First-principles data

AlBeAcO4 (space group I-4) | r2SCAN | NN Be–O separation 1.63 Å | NN Al–O separation 1.75 Å | NN Ac–O separation 2.50 Å
GaCeRbSe4 (space group P2_1/m) | r²SCAN+rVV10 | NN Ga–Se separation 2.36 Å | NN Ce–Se separation 2.85 Å | NN Rb–Se separation 3.31 Å
Sn2Y4C (space group I4/mmm) | r2SCAN | NN Y–C separation 2.40 Å | NN Y–Sn separation 3.18 Å
Sn6SbSe3S2 (space group C2/m) | r²SCAN+rVV10 | NN Sn–S separation 2.84 Å | NN Sn–Se separation 2.86 Å | NN Sn–Sb separation 3.00 Å